Computed values

DFT (LDA) run on CoNiCu in P3m1 finished: ΔHf = 0.1 eV/atom
RPBE run on C15 Laves phase TaV₂ finished: electronic density of states near the Fermi level (within about 0.2 eV) = 1.417 states/eV per atom
DFT-PBEsol run on FeB-type TiSi in Pnma, +1% uniaxial strain along [100] finished: electronic density of states near the Fermi level (within about 0.2 eV) = 0.322 states/eV per atom
DFT (LDA) run on CdSn₂ZnO₄ in P4mm, external pressure of 6 GPa finished: harmonic mean of the directional hole effective masses = 0.976 m₀
DFT-PBEsol run on NbCrN₂ in P4/mmm, in the unit cell of NbVN₂ finished: net spin moment = 0.6 Bohr magnetons per atom
HSE06@PBE run on GaTaAs₂Cl₂ in Pm, external pressure of 1 GPa finished: computed bandgap energy = 0.6 eV
DFT-PBEsol run on zinc-blende copper(I) chloride in F-43m, +1.5% (110) biaxial strain, out-of-plane dimension fixed finished: total energy per atom referenced to zero strain = 3.111 meV per atom, average in-plane stress (tensile positive) = 1.748 GPa
PET-MAD-S 1.6 (machine-learned potential) run on ZrSi3C4 in P3m1 finished: volume per atom = 12 A^3/atom
DFT (LDA) run on InAlO3 in R32 finished: volume per atom = 10 A^3/atom
PBE+rVV10L run on CdHgBe₂S₄ in P3m1, [0001] axis strained by +1.5%, remaining dimensions unchanged finished: total energy per atom referenced to zero strain = 2.071 meV per atom, tension-positive uniaxial stress = 2.394 GPa
DFT-PBEsol run on La₃ScO₆ in R-3 finished: computed minimum direct band gap = 3.906 eV
PBE+D3(BJ) run on WMoS₃Se in P3m1, -4.5% (0001) biaxial strain finished: out-of-plane strain normal to (0001) = 1.647 %